According to r2SCAN meta-GGA, Sn3STe2 in C2/m (on the lattice of Ge3STe2) has an average nearest-neighbor distance of 2.927 Å and a Sn-site bond distance averaged over the first neighbor shell of 2.980 Å.
At the HSE06 hybrid DFT level, RbLi2Bi in Pmmn (on the lattice of CsLi2Bi) shows an average nearest-neighbor distance of 3.090 Å and an average distance from the Rb site to its 12 nearest neighbors of 4.031 Å.
At the r2SCAN meta-GGA level, ordered In0.5Al2.5N2As in R3 (+2.4% biaxial strain in the (0001) plane, other dimensions held) shows an average nearest-neighbor distance of 2.012 Å, a minimum first-shell distance around N of 1.855 Å and a largest N–ligand distance in the first coordination shell of 1.965 Å.
At the r²SCAN+D3(BJ) level, 2H beta-gallium(II) selenide (+1.5% uniaxial strain along [1-100], other dimensions held) shows an average nearest-neighbor distance of 2.447 Å, a minimum first-shell distance around Se of 2.461 Å and a largest Se–ligand distance in the first coordination shell of 2.471 Å.
At the r2SCAN meta-GGA level, AlB2-type hafnium diboride in P6/mmm (+3% uniaxial strain along [11-20], other dimensions held) shows an average nearest-neighbor distance of 2.041 Å, a minimum first-shell distance around B of 1.805 Å and a largest B–ligand distance in the first coordination shell of 1.854 Å.
According to HSE06 hybrid DFT, AgGeP in R3m (on the lattice of AgSiP) has an average nearest-neighbor distance of 2.320 Å and an average distance from the Ge site to its 4 nearest neighbors of 2.334 Å.
According to r2SCAN meta-GGA, CaMgAu2Sn in I-4m2 (on the lattice of SrMgAu2Sn) has an average nearest-neighbor distance of 2.888 Å and an average distance from the Ca site to its 16 nearest neighbors of 3.599 Å.
At the r2SCAN meta-GGA level, ordered Hf0.75Ti0.25O2 in C2/m (-2.4% biaxial strain in the (001) plane, other dimensions held) shows an average nearest-neighbor distance of 1.983 Å, a minimum first-shell distance around O of 1.946 Å and a largest O–ligand distance in the first coordination shell of 2.068 Å.
According to r2SCAN meta-GGA, Ba2O5I in C2 (on the lattice of Sr2O5I) (remark: doubtful: two programs disagree under PBEsol) has an average nearest-neighbor distance of 2.027 Å.
At the HSE06 hybrid DFT level, ordered Zn0.5Cd0.25Hg0.25S0.75Se0.25 in Pm (+2.4% biaxial strain in the (001) plane, other dimensions held) shows an average nearest-neighbor distance of 2.460 Å, a minimum first-shell distance around Cd of 2.587 Å and a largest Cd–ligand distance in the first coordination shell of 2.610 Å.
According to r2SCAN meta-GGA, NaAlS2 in C2/c (on the lattice of InAlS2) has an average nearest-neighbor distance of 2.389 Å and an average distance from the Na site to its 6 nearest neighbors of 3.096 Å.
According to r2SCAN meta-GGA, AgCu5 in P4/mmm (+1.5% uniaxial strain along [110], other dimensions held) has an average nearest-neighbor distance of 2.525 Å, a minimum first-shell distance around Cu of 2.492 Å and a largest Cu–ligand distance in the first coordination shell of 2.759 Å.
At the r2SCAN meta-GGA level, Hf4IrAu in P4/mmm (+3% uniaxial strain along [001], other dimensions held) shows an average nearest-neighbor distance of 2.928 Å, a minimum first-shell distance around Au of 3.001 Å and a largest Au–ligand distance in the first coordination shell of 3.243 Å.
According to r2SCAN meta-GGA, Mo2CoB2 in Immm (+1% biaxial strain in the (001) plane, other dimensions held) has an average nearest-neighbor distance of 2.104 Å, a minimum first-shell distance around B of 1.884 Å and a largest B–ligand distance in the first coordination shell of 2.088 Å.
At the r2SCAN meta-GGA level, TiZr2Al in I4/mmm (on the lattice of ScZr2Al) shows an average nearest-neighbor distance of 3.055 Å and an average distance from the Ti site to its 12 nearest neighbors of 3.103 Å.
According to r2SCAN meta-GGA, Fr2NaGaCl5F in I4mm (+1.8% shear strain between [110] and [001]) has an average nearest-neighbor distance of 2.520 Å, a minimum first-shell distance around Na of 2.368 Å and a largest Na–ligand distance in the first coordination shell of 2.368 Å.
At the HSE06 hybrid DFT level, BaSnO2 in Pmmn shows an average nearest-neighbor distance of 2.147 Å, an a-axis lattice constant of 4.003 Å, a b lattice parameter of 6.394 Å, a cell parameter along the c axis of 7.718 Å and an average distance from the Ba site to its 6 nearest neighbors of 2.709 Å.
According to r2SCAN meta-GGA, Zn3Si in Cmmm (on the lattice of Cu3Si) has an average nearest-neighbor distance of 2.517 Å and an average distance from the Zn site to its 12 nearest neighbors of 2.553 Å.
According to r2SCAN meta-GGA, Sn2O3 (ditin trioxide) in P21/c (-2.25% biaxial strain in the (001) plane, other dimensions held) has an average nearest-neighbor distance of 2.059 Å, a minimum first-shell distance around Sn of 2.022 Å and a largest Sn–ligand distance in the first coordination shell of 2.234 Å.
At the r2SCAN meta-GGA level, AgCd2GaSe4 in Pmn21 (on the lattice of AgCd2GaS4) shows an average nearest-neighbor distance of 2.414 Å and an average distance from the Se site to its 4 nearest neighbors of 2.505 Å.
At the HSE06+D3 level, LaH2I in P-3m1 (+1.8% shear strain between [11-20] and [0001]) shows an average nearest-neighbor distance of 2.593 Å, a minimum first-shell distance around La of 2.367 Å and a largest La–ligand distance in the first coordination shell of 2.564 Å.
According to r2SCAN meta-GGA, Mg3CdO4 in Pmmm (on the lattice of Mg3ZnO4) has an average nearest-neighbor distance of 2.048 Å and an average distance from the Cd site to its 6 nearest neighbors of 2.192 Å.
According to HSE06 hybrid DFT, Cu3Sc3SiSe8 in P-4 (-3.6% biaxial strain in the (001) plane, other dimensions held) has an average nearest-neighbor distance of 2.387 Å, a minimum first-shell distance around Cu of 2.400 Å and a largest Cu–ligand distance in the first coordination shell of 2.422 Å.
At the r2SCAN meta-GGA level, CaSiSeO6 in P312 (on the lattice of CaGeSeO6) shows an average nearest-neighbor distance of 1.881 Å and an average distance from the Si site to its 6 nearest neighbors of 1.813 Å.
According to GGA-PBEsol, Rb2AgNbO4 in I-42m (on the lattice of Rb2KNbO4) has an average nearest-neighbor distance of 2.189 Å and an average distance from the Ag site to its 4 nearest neighbors of 2.640 Å.
According to r2SCAN meta-GGA, ordered Mg0.4Cd0.6S in R-3m (+2% biaxial strain in the (10-10) plane, other dimensions held) has an average nearest-neighbor distance of 2.681 Å, a minimum first-shell distance around Mg of 2.647 Å and a largest Mg–ligand distance in the first coordination shell of 2.680 Å.
At the HSE06 hybrid DFT level, chalcopyrite ZnGeAs2 in I-42d (-3% uniaxial strain along [100], other dimensions held) shows an average nearest-neighbor distance of 2.425 Å, a minimum first-shell distance around Zn of 2.439 Å and a largest Zn–ligand distance in the first coordination shell of 2.440 Å.
At the r2SCAN meta-GGA level, LuO2 in P-1 (on the lattice of YO2) shows an average nearest-neighbor distance of 2.026 Å and a Lu-site bond distance averaged over the first neighbor shell of 2.320 Å.
At the r2SCAN meta-GGA level, AgZnInS3 in Cm (on the lattice of AgCdInS3) shows an average nearest-neighbor distance of 2.446 Å and an average distance from the Zn site to its 4 nearest neighbors of 2.418 Å.
At the r²SCAN+D3(BJ) level, Sn3SSe5 in P3m1 (on the lattice of Pt3SSe5) shows an average nearest-neighbor distance of 2.612 Å and an average distance from the Sn site to its 6 nearest neighbors of 2.618 Å.
According to r2SCAN meta-GGA, NaHg2GaS4 in I-42m (on the lattice of AgHg2GaS4) has an average nearest-neighbor distance of 2.381 Å and an average distance from the Na site to its 4 nearest neighbors of 2.632 Å.
At the GGA-PBEsol level, Cu5As in Cmmm (on the lattice of Fe5As) shows an average nearest-neighbor distance of 2.407 Å and a Cu-site bond distance averaged over the first neighbor shell of 2.579 Å.